At the HSE06@PBE level, InAl5N6 in P3m1 (+3.6% shear strain between [0001] and [11-20]) shows a calculated bandgap of 2.60 eV.

At the DFT-HSE06 level, NaSbF6 in Fm-3m shows a calculated bandgap of 7.34 eV.

According to DFT-PBEsol, Ru4Pt2NiAl7 in P4mm (+2.4% uniaxial strain along [110], other dimensions held) has a calculated bandgap of 0.00 eV.

According to revPBE, Ga₂AlAs₃ in P3m1, No. 156 has a calculated bandgap of 0.60 eV.